Simulation summary

formula	case	method	remark	preferred charge state for a Fermi level at the valence band top of amorphous InGa₃Zn₂O₈ [e]	most stable charge state when EF lies at the CBM of a-InGa₃Zn₂O₈ [e]
N_O defect near the interface between amorphous Al₂O₃ and the amorphous InGa₃Zn₂O₈ beneath it	within non-crystalline InGa₃Zn₂O₈, 2.5 Å from interface no. 1	HISS	one site in one model; shallow levels aren't counted; includes a wider rearrangement of the stack; a more oxidized form may be more stable	5	-1